At the r2SCAN+rVV10 level, the reaction SiH2I2 → SiH2I* + I* on amorphous Si3N4 with surface densities of 4.3 NH2 and 4.3 NH per nm² (1.16 nm² of surface per supercell) (remark: its edge-sharing tetrahedra may be unusually reactive; one patch of a glass that a learned potential made; the slab has a lower form) shows a length of the new Si-N bond in the product (shorter of two) of 1.84 Å and a length of the new Si-N bond in the product (longer of two) of 1.96 Å.